Computed values

According to linear response in r2SCAN, SrPtAl2 in Cmcm has an electron-phonon coupling constant λ (r2SCAN) of 0.37.